With LDA, we obtain for Y/W co-doped tetragonal HfO2 (P42/nmc) with 12.5% Y and 6.25% W on the cation sites (stress-free, one quasi-random Hf26Y4W2O64 cell) (remark: the same calculation in r2SCAN+rVV10 missed its lab check; the tetragonal cell is distorted, and is tetragonal only on average) a mean static dielectric constant at fixed strain of 28.2, a minimum principal value of the static relative permittivity tensor at fixed strain of 23.9, an ε2^S (static, ε1^S ≤ ε2^S ≤ ε3^S, principal values) of 29.6 and an ε_max^S (static, largest principal value) of 31.1.
With HSE06-D3(BJ)//r²SCAN+rVV10, we obtain for the reaction Fe(OCH3)3* + 3 H* (on O) → Fe vacancy holding 3 H + Fe(OCH3)3(g) at a top Fe atom (originally bonded to 5 O) on bare α-Fe2O3(01-12) (1.35 nm² cell) (remark: not checked against measurements) a desorption energy (E_des) of the etch product of 3.73 eV.